Simulation summary

Crystal & Symmetry & System & Method & Computed band gap E_g [eV] \\
\hline
ZrGeSi4N8 & Pm & -3.6% biaxial strain in the (001) plane & PBE0@PBE & 4.19 \\